DFT results

LaRhC2 (Cc)
functional: r2SCAN meta-GGA
optical reflectivity R at 450 nm: 45 %
optical reflectivity R at 550 nm: 43 %
optical reflectivity R at 633 nm: 48 %
optical reflectivity R at 650 nm: 49 %

La4In5Ge2 (P2/m)
functional: r2SCAN meta-GGA
optical reflectivity R at 450 nm: 49 %
optical reflectivity R at 550 nm: 52 %
optical reflectivity R at 633 nm: 53 %
optical reflectivity R at 650 nm: 54 %

Zn₂₄Mg₅ (No. 217)
functional: r2SCAN meta-GGA
optical reflectivity R at 450 nm: 81 %
optical reflectivity R at 550 nm: 81 %
optical reflectivity R at 633 nm: 81 %
optical reflectivity R at 650 nm: 81 %

Al₂FeNb₆ (No. 189)
functional: r2SCAN meta-GGA
optical reflectivity R at 450 nm: 55 %
optical reflectivity R at 550 nm: 56 %
optical reflectivity R at 633 nm: 56 %
optical reflectivity R at 650 nm: 56 %

PdTi₃N (No. 221)
functional: r2SCAN meta-GGA
optical reflectivity R at 450 nm: 46 %
optical reflectivity R at 550 nm: 56 %
optical reflectivity R at 633 nm: 54 %
optical reflectivity R at 650 nm: 57 %

GaMoTi₆ (No. 187)
functional: r2SCAN meta-GGA
optical reflectivity R at 450 nm: 54 %
optical reflectivity R at 550 nm: 59 %
optical reflectivity R at 633 nm: 61 %
optical reflectivity R at 650 nm: 62 %

RuPd₂Te₂ (No. 72)
functional: r2SCAN meta-GGA
optical reflectivity R at 450 nm: 54 %
optical reflectivity R at 550 nm: 55 %
optical reflectivity R at 633 nm: 56 %
optical reflectivity R at 650 nm: 55 %

Pd2AgAu3 (Fddd)
functional: r2SCAN meta-GGA
optical reflectivity R at 450 nm: 52 %
optical reflectivity R at 550 nm: 55 %
optical reflectivity R at 633 nm: 59 %
optical reflectivity R at 650 nm: 60 %